Simulation summary

formula, symmetry, system, method, remark, result, expt.
NbTa2TiC4, "Cmmm, no. 65", shear strain of +6.75% between the [100] and [001] directions, r2SCAN meta-GGA, -, density of states within about 0.2 eV of the Fermi level 0.322 states/eV per atom; energy relative to the unstrained cell 42.22 meV/atom; shear stress 18.58 GPa, -
Pt2Ge, P63/mmc, -, LAK, -, density of states within about 0.2 eV of the Fermi level 0.455 states/eV per atom, -
CsCl-type AlRu, -, under biaxial strain of -1.2% in the (001) plane, r2SCAN meta-GGA, -, "density of states within about 0.2 eV of the Fermi level 0.738 states/eV per atom; mean Fermi velocity 5.877 10⁵ m/s; energy relative to the unstrained cell 4.650 meV/atom; mean in-plane stress, positive in tension -4.477 GPa", -
VFeC, P3m1, +1.6% uniaxial strain along [0001], revPBE, -, "density of states within about 0.2 eV of the Fermi level 0.918 states/eV per atom; mean Fermi velocity 2.238 10⁵ m/s; spin polarisation near the Fermi level 20.54 %; largest spin moment on one atom 1.370 μB; energy relative to the unstrained cell 2.120 meV/atom; uniaxial stress, positive in tension 4.331 GPa", -
TiB2, "P6/mmm, no. 191", at the lattice parameters of HfB2, GGA-PBEsol, -, density of states within about 0.2 eV of the Fermi level 0.152 states/eV per atom; mean Fermi velocity 4.315 10⁵ m/s, -
R8 Ge, "R-3, no. 148", under biaxial strain of -2.25% in the (11-20) plane, GGA-PBEsol, -, "density of states within about 0.2 eV of the Fermi level 0.129 states/eV per atom; energy relative to the unstrained cell 8.806 meV/atom; mean in-plane stress, positive in tension -3.057 GPa", -
AuSbPF, "P3m1, no. 156", -, PBE+D3(BJ), -, density of states within about 0.2 eV of the Fermi level 0.310 states/eV per atom, -
Ni3Si, Pm-3m, -, MS2, doubtful, density of states within about 0.2 eV of the Fermi level 0.515 states/eV per atom, -
CsCl-type RhAl, -, -, DFT-LDA, doubtful, density of states within about 0.2 eV of the Fermi level 0.282 states/eV per atom, -
GeNb3C3Sn, "P3m1, no. 156", -, optB86b-vdW, -, density of states within about 0.2 eV of the Fermi level 0.482 states/eV per atom, -
AuZnGaAs2, P2/m, -, DFT-LDA, -, density of states within about 0.2 eV of the Fermi level 0.306 states/eV per atom, -
FeCo2, I4/mmm, -, PW91, -, density of states within about 0.2 eV of the Fermi level 0.793 states/eV per atom; mean Fermi velocity 3.759 10⁵ m/s; spin polarisation near the Fermi level -50.92 %; largest spin moment on one atom 2.558 μB, -
Fe4N, "Pm-3m, no. 221", -, PW91, -, density of states within about 0.2 eV of the Fermi level 1.242 states/eV per atom; spin polarisation near the Fermi level -36.35 %; largest spin moment on one atom 2.852 μB, "ordered moment 3 μB (for Fe, corner site)"
Cu6AuSn, P4/mmm, -, RPBE, -, density of states within about 0.2 eV of the Fermi level 0.333 states/eV per atom, -
Zn2VLa, "P4/mmm, no. 123", -, GGA-PBE, not the ground state; doubtful, density of states within about 0.2 eV of the Fermi level 0.923 states/eV per atom, -
Bi3InN4, Pm-3m, -, DFT-LDA, -, density of states within about 0.2 eV of the Fermi level 0.202 states/eV per atom; shear modulus (Hill average) 72.76 GPa; Young's modulus (Hill average) 188.0 GPa; elastic constant C11 279.8 GPa; elastic constant C12 85.88 GPa; elastic constant C44 59.96 GPa, -